DFT results

gas-phase abstraction reaction of H atoms with In(CH3)3 to give In(CH2)(CH3)2 and H2 / ωB97X-D3(BJ) / reaction entropy at 298 K and 1 bar 21.6 J/(mol K) / zero-point contribution to the reaction enthalpy -7.0 kJ/mol
formation of [IrH(SiHCl2)(acac)(CO)] by gas-phase oxidative addition of SiH2Cl2 to [Ir(acac)(CO)], acac: acetylacetonate / ωB97X-D3(BJ) / reaction entropy at 298 K and 1 bar -169.4 J/(mol K) / zero-point contribution to the reaction enthalpy 4.9 kJ/mol
the gas-phase silylation MoCl4 + SiH4 → Mo(SiH3)Cl3 + HCl / ωB97X-D3(BJ) / reaction entropy at 298 K and 1 bar 15.4 J/(mol K) / zero-point contribution to the reaction enthalpy -2.1 kJ/mol
formation of [IrH2(acac)(CO)2] by gas-phase oxidative addition of H2 to [Ir(acac)(CO)2], acac: acetylacetonate / ωB97X-D3(BJ) / reaction entropy at 298 K and 1 bar -102.9 J/(mol K) / zero-point contribution to the reaction enthalpy 18.1 kJ/mol